Computed values

Calculations on a surface Hf atom (bonded to 6 O, and to O of the adsorbate; 1.6 Å below the adsorbate-free surface's top heavy atom; one of 3 alike) beside intact adsorbed W(CO)6 on hydroxylated monoclinic HfO2(-111), with 2.3 terminal OH and 2.3 bridging OH per nm² (coverage 0.76 per nm²) with HSE06 ΔSCF on r2SCAN+rVV10 geometries (remark: its lab check passed, but had no case like this; its calibration, in a metal, may not carry over; a bond of the surface opens; less sure for a transition metal in a compound) yield a Hf 4f7/2 BE (vs. E_vac of the adsorbate-free surface, one-point calibration to experiment) of 21.42 eV.